formula, space group, experimental value, method, remark, formation energy [eV per atom]
hexagonal Au₅Ag intermetallic, No. 189, -, r2SCAN, -, -0.03
monoclinic PdCo₆ intermetallic, No. 12, -, r2SCAN, doubtful: it includes the strain energy of another functional's geometry, 0.04
orthorhombic ZrTi₃Si₂ (zirconium titanium silicide), No. 42, -, HSE06, doubtful: it includes the strain energy of another functional's geometry, -0.73
monoclinic Fe₂Co₇Ni₃ intermetallic, No. 8, -, SevenNet-0 (machine-learned potential), -, 0.00
Y3In5, Cmmm, -, PBEsol, -, -0.51
cubic Mn₂CuCd intermetallic, No. 216, -, RPA@PBEsol, doubtful: it includes the strain energy of another functional's geometry, 0.08
orthorhombic Rb₂UO₄ (rubidium uranium oxide), No. 65, "Rb2UO4 (I4/mmm): formation enthalpy -452 kcal/mol (298 K, solution-reaction calorimetry)", SevenNet-l3i5 (machine-learned potential), -, -2.58
rhombohedral Mg₇S₂Se₂Te₃, No. 160, -, PBEsol+D3(BJ), doubtful: it includes the strain energy of another functional's geometry, -1.05
Cd4AsSe2I, Ama2, -, HSE06, -, -0.57
rhombohedral V₂Ti₃Hf₂N₇ (vanadium titanium hafnium nitride), No. 160, -, BEEF-vdW, doubtful: it includes the strain energy of another functional's geometry, -1.41
Au3PSe4, I-42m, -, r2SCAN, -, 0.07
orthorhombic LaCu₂BiO₂Te₂, No. 35, -, PBEsol+D3(BJ), doubtful: it includes the strain energy of another functional's geometry, -1.25
tetragonal HfZrTi₂Pd₄Cu₄Al₄, No. 121, -, PET-OMat-S (machine-learned potential), -, -0.57
tetragonal NiGa₂ intermetallic, No. 123, -, PBEsol, -, -0.31
tetragonal Ta₃TiO₈ (tantalum titanium oxide), No. 121, -, PBEsol, -, -2.62
Rh2CoPb, I4/mmm, -, HSE06, doubtful: it includes the strain energy of another functional's geometry, -0.25